First-principles data

B4CO4 (I-4), gap: HSE06 by the Bethe-Salpeter equation (on r2SCAN's bands) -> BSE-calculated electron–hole binding energy of the lowest-lying spin-singlet exciton 0.504 eV, splitting between the lowest singlet and the lowest bright exciton 0.000 meV, total oscillator strength per unit volume of the lowest-energy bright exciton 0.96 per nm³, oscillator strength of the first bright exciton along its strongest polarization direction 1.4 per nm³, ΔE_ST 94.0 meV